Simulation summary

DFT (r2SCAN) gives Co<sub>2</sub>U (Fd-3m) a DOS near E<sub>F</sub> (about ±0.2 eV) of 0.965 states/eV per atom, a spin polarization around the Fermi energy of 12.28 % and a largest single-site spin moment (m<sub>max</sub>) of 1.611 μ_B.
DFT (r2SCAN) gives Mo (Fd-3m) a DOS near E<sub>F</sub> (about ±0.2 eV) of 1.361 states/eV per atom.
v2-sregTM gives Pd3SeS5 (R3) (+2% biaxial strain in the (0001) plane) a DOS near E<sub>F</sub> (about ±0.2 eV) of 0.325 states/eV per atom.
TM gives Fe3PtNi4 (C2/m) (-4.5% biaxial strain in the (010) plane) a DOS near E<sub>F</sub> (about ±0.2 eV) of 0.677 states/eV per atom, a spin polarization around the Fermi energy of -51.83 % and a largest single-site spin moment (m<sub>max</sub>) of 2.784 μ_B.
DFT (r2SCAN) predicts that GaCdCuIr (I-4m2) (on the lattice of IrCuZnGa) has a DOS near E<sub>F</sub> (about ±0.2 eV) of 0.300 states/eV per atom and an average v<sub>F</sub> of 7.748 10⁵ m/s.
AM05 predicts that SnZn<sub>3</sub>Se<sub>2</sub>Te<sub>2</sub> (P4/mmm) has a DOS near E<sub>F</sub> (about ±0.2 eV) of 0.226 states/eV per atom.
DFT (r2SCAN) predicts that Zr3VMoC5 (Cm) has a DOS near E<sub>F</sub> (about ±0.2 eV) of 0.328 states/eV per atom.
WC+SOC predicts that SrSc4Ga5 (P4/mmm) (remark: doubtful) has a DOS near E<sub>F</sub> (about ±0.2 eV) of 0.527 states/eV per atom.
DFT (r2SCAN) predicts that NbW<sub>3</sub> (Cmcm) (remark: doubtful) has a DOS near E<sub>F</sub> (about ±0.2 eV) of 0.322 states/eV per atom.
DFT (r2SCAN) gives RuW (Pm-3m) a DOS near E<sub>F</sub> (about ±0.2 eV) of 1.095 states/eV per atom, an average v<sub>F</sub> of 4.969 10⁵ m/s, a spin polarization around the Fermi energy of 30.89 % and a largest single-site spin moment (m<sub>max</sub>) of 0.769 μ_B.
PBEsol+SOC gives TiGdO<sub>3</sub> (P6<sub>3</sub>/mmc) a DOS near E<sub>F</sub> (about ±0.2 eV) of 0.757 states/eV per atom, a largest single-site spin moment (m<sub>max</sub>) of 6.664 μ_B and a highest atom-resolved orbital moment m<sub>L</sub> in absolute value of 0.115 μ_B.
DFT (r2SCAN) gives FeCeGe<sub>2</sub> (Cmcm) a DOS near E<sub>F</sub> (about ±0.2 eV) of 1.234 states/eV per atom.
DFT (r2SCAN) predicts that ZnNiAs (P4/nmm) has a DOS near E<sub>F</sub> (about ±0.2 eV) of 0.425 states/eV per atom and a ΔE (vs. F-43m phase) of 8.95 meV per atom.
DFT (r2SCAN) gives Ag8Li (P-3m1) a DOS near E<sub>F</sub> (about ±0.2 eV) of 0.266 states/eV per atom.
MN12-SX gives Sc3Au2In (P4/mmm) a DOS near E<sub>F</sub> (about ±0.2 eV) of 0.452 states/eV per atom.
AM05 predicts that PdCaAs (P-6m2) has a DOS near E<sub>F</sub> (about ±0.2 eV) of 0.425 states/eV per atom and an average v<sub>F</sub> of 6.416 10⁵ m/s.
SG4 predicts that Ti<sub>2</sub>MoSe<sub>3</sub>Te<sub>3</sub> (P3m1) has a DOS near E<sub>F</sub> (about ±0.2 eV) of 0.425 states/eV per atom.
rSCAN gives AlGaTl<sub>3</sub>Sb<sub>5</sub> (Imm2) a DOS near E<sub>F</sub> (about ±0.2 eV) of 0.040 states/eV per atom.
vdW-DF-cx gives In<sub>6</sub>CoLa (P4/mmm) a DOS near E<sub>F</sub> (about ±0.2 eV) of 0.453 states/eV per atom.
DFT-LDA predicts that Sc2InO (R-3m) (at 4.5 GPa) has a DOS near E<sub>F</sub> (about ±0.2 eV) of 0.301 states/eV per atom and an average v<sub>F</sub> of 4.935 10⁵ m/s.
SCAN+rVV10 predicts that Pd<sub>4</sub>PtFe<sub>5</sub> (Cmmm) has a DOS near E<sub>F</sub> (about ±0.2 eV) of 0.565 states/eV per atom, a spin polarization around the Fermi energy of -53.30 % and a largest single-site spin moment (m<sub>max</sub>) of 3.192 μ_B.
BEEF-vdW predicts that Ni<sub>4</sub>VMg<sub>3</sub> (R-3m) has a DOS near E<sub>F</sub> (about ±0.2 eV) of 0.805 states/eV per atom.
DFT (PBEsol) gives V<sub>2</sub>HfSiC<sub>4</sub> (P3m1) a DOS near E<sub>F</sub> (about ±0.2 eV) of 0.631 states/eV per atom.
LAK predicts that SrGa2 (P6/mmm) (+3% uniaxial strain along [1-100]) has a DOS near E<sub>F</sub> (about ±0.2 eV) of 0.436 states/eV per atom, an average v<sub>F</sub> of 5.494 10⁵ m/s and a uniaxial normal stress (compression negative) of 3.017 GPa.
DFT (PBEsol) gives rock-salt nickel oxide (+1.6% biaxial strain in the (001) plane) (remark: not the ground state) a DOS near E<sub>F</sub> (about ±0.2 eV) of 0.872 states/eV per atom, an average v<sub>F</sub> of 3.531 10⁵ m/s, a spin polarization around the Fermi energy of -19.77 % and a largest single-site spin moment (m<sub>max</sub>) of 0.998 μ_B. In experiments on unstrained NiO (Fm-3m), the ordered moment is 2 μB (for Ni, bulk).
DFT (PBEsol) predicts that TaV2Si6 (C222) (+3% biaxial strain in the (001) plane, other dimensions held) has a DOS near E<sub>F</sub> (about ±0.2 eV) of 0.475 states/eV per atom, an elastic strain energy of 30.47 meV per atom and an average in-plane stress (tensile positive) of 11.59 GPa.
DFT (PBEsol) predicts that SnRh<sub>2</sub>Ba (P6<sub>3</sub>/mmc) (-3% biaxial strain in the (10-10) plane) (remark: doubtful: the cell may not be fully relaxed) has a DOS near E<sub>F</sub> (about ±0.2 eV) of 0.580 states/eV per atom and an average in-plane stress (tensile positive) of -3.251 GPa.
rVV10 predicts that NbHfSTe3 (P3m1) has a DOS near E<sub>F</sub> (about ±0.2 eV) of 0.731 states/eV per atom.
DFT (PBEsol) gives Cu3AgSn5 (I-4m2) (on the lattice of Cu3AgIn5) (remark: doubtful) a DOS near E<sub>F</sub> (about ±0.2 eV) of 0.344 states/eV per atom.
revTPSS gives InScLu<sub>2</sub>N (P4/mmm) a DOS near E<sub>F</sub> (about ±0.2 eV) of 0.372 states/eV per atom.
DFT (r2SCAN) gives Sn<sub>2</sub>Cu<sub>2</sub>AgAu<sub>2</sub> (C2/m) (remark: doubtful) a DOS near E<sub>F</sub> (about ±0.2 eV) of 0.306 states/eV per atom.
hybrid DFT (HSE06) predicts that Cu<sub>3</sub>Ta (Fm-3m) has a DOS near E<sub>F</sub> (about ±0.2 eV) of 0.251 states/eV per atom and an average v<sub>F</sub> of 5.762 10⁵ m/s.